Computed values

Task: estimate the r2SCAN result for CaIr$_{2}$Al$_{9}$ (I4$_{1}$/amd).
Answer: computed energy gap 0.00 eV